{"formula": "Cs8I4Br3", "sg": "C2/m", "xc": "r2SCAN+rVV10", "average Cs Bader charge [e]": 0.78, "average I Bader charge [e]": -0.82, "average Br Bader charge [e]": -0.86}